Computed values

Q: What does r2SCAN+rVV10 give for SiH3(NMe2) adsorbed on TiN(111), with a full layer of F in the places of the next N (coverage 1.08 per nm², intact) (remark: an idealized termination)?
A: The nearest nonbonded approach of adsorbate N to surface Ti is 3.80 Å.